Computed values

InGaZnO₄ (amorphous, low density, 5.53 g/cm³), In atom (bonded to 5 O at 2.06 to 2.26 Å), defect-free, quenched sample 1
functional: r2SCAN with semicore states
remark: such values missed their lab check, which had only other elements; a learned potential made the glass
quadrupole coupling C_Q of ¹¹⁵In: -170 MHz

am-In₂O₃, In atom (bonded to 5 O; 3.37 Å from the defect) at interstitial H (charge -1; as H on metal; nearest metals In at 1.8 Å, In at 2.2 Å, In at 2.8 Å, In at 3.4 Å and In at 3.5 Å)
functional: LAK on r2SCAN geometries
remark: such values missed their lab check, which had only other elements; a learned potential made the glass; usually not the lowest form at this charge
quadrupole coupling C_Q of ¹¹⁵In: 324 MHz